DFT results

At the r2SCAN+rVV10 level, w-AlN:Sc with Sc at 16.7% of cation sites ((0001) film at -1% biaxial strain, one quasi-random Al40Sc8N48 cell) (remark: this method missed its lab check) shows an optical permittivity perpendicular to c of 4.58 and an optical permittivity along c of 4.79.